F_i defect in amorphous In-Ga oxide, cation ratio In:Ga = 3:1, site occupied as fluoride at defect charge -1, F sitting 2.02 and 2.33 Å from two Ga cations and 2.22 Å from one In, electron chemical potential at the CBM, ½F2 reference state; HISS (remark: a learned potential made the glass; not checked against measurements; one site in one model); formation energy (charge -1): -2.77 eV